PtPd$_{2}$Ni$_{5}$Si$_{8}$ [Pm, No. 6], -1.5% biaxial strain in the (100) plane
functional: DFT-PBEsol
N(E) within ~0.4 eV of E$_{F}$: 0.270 states/eV per atom
E$_{strained}$ − E$_{unstrained}$: 5.381 meV atom⁻¹
mean in-plane stress σ$_{∥}$ (positive = tensile): -4.482 GPa

Ba$_{3}$SnO$_{4}$, free-standing 2D crystal, +2% uniaxial strain along a shortest lattice vector
functional: DFT-PBE
remark: doubtful
ionization potential (IP): 3.45 eV